Simulation summary

CH3-terminated α-cristobalite SiO2(101) (4.9 Si-CH3/nm²), surface Si atom (bonded to 3 O, and to O of the adsorbate; 2.3 Å below the adsorbate-free surface's top heavy atom) beside reacted atomic O (turned into CH3O (with CH3 from the slab, on Si)), coverage = 0.61/nm2 | PBEsol ΔSCF on r2SCAN+rVV10 geometries (remark: its lab check passed, but had no case like this; other products may be lower) | Si 2p3/2 core ionization energy (relative to the vacuum level of the surface with no adsorbate, calibrated using one experimental peak): 107.28 eV | Si 2p3/2 chemical shift referenced to the substrate's own Si 2p3/2 line: 0.06 eV
an O vacancy holding one H in amorphous InGaZnO4 of low density (4.75 g/cm³), Fermi level at the conduction band minimum, against ½O2 and ½H2 | HISS (remark: a learned potential made the glass; not checked against measurements) | std. dev. of formation energy over sites, q = +1: 0.44 eV
the reaction Ru(MeCp)2* + O* → Ru(cyclo[C(CH2)CHCHCHCH])(MeCp)* + OH* on Ru(0001) | harmonic transition-state theory on rev-vdW-DF2 (remark: this method missed its lab check on barriers) | log10 of the forward rate constant in site⁻¹ s⁻¹ at 200 °C and unit coverages: -1.1 | log10 of the forward rate constant in site⁻¹ s⁻¹ at 300 °C and unit coverages: 1.4 | log10 of the forward rate constant in site⁻¹ s⁻¹ at 400 °C and unit coverages: 3.2 | log10 k_b (s⁻¹ per site, unit coverages) at 300 °C: -9.6